With DFT-r2SCAN, we obtain for tetragonal ZrCu₂Sn₂ in I4/mmm a computed bandgap energy of 0.0 eV.
With DFT-r2SCAN, we obtain for rhombohedral Ti₂AlC in R3m a computed bandgap energy of 0.0 eV. When Ti2AlC (MAX phase) is measured, the band gap is 0 eV (metallic, no gap).